First-principles data

formula  symmetry  functional  remark  highest Γ-point phonon frequency [1/cm]
GaAlSb$_{2}$  #8  DFT-PBE  without LO-TO splitting  226
PtPd$_{5}$Si$_{3}$  #38  MACE-MPA-0 (machine-learned potential)  without LO-TO splitting  367
PdNi$_{5}$  #10  MACE-MPA-0 (machine-learned potential)  without LO-TO splitting  275
CdZrN$_{2}$  #166  DFT-PBEsol  without LO-TO splitting  586